DFT results

[DFT (r2SCAN)] α-quartz SiO2, defect pair of a S substitutional on O and a Mg substitutional on Si, defect charge +2, C1 point symmetry: average distance between the defect S atom and 2 neighboring O atoms = 1.608 angstrom, total spin magnetic moment = 0 Bohr magnetons
[HSE06 at r2SCAN's lattice] monoclinic HfO2 (P21/c), Mg on Hf's site next to S on O's site, charge +4, at a 3-fold site of O, C1 symmetry: average distance between the defect S atom and 2 neighboring O atoms = 1.512 angstrom